First-principles data

Task: estimate the DFT (LDA) result for MgMnSi (space group P4/nmm) (+1.2% uniaxial strain along [001]).
Answer: magnetic moment per atom 0.62 μB per atom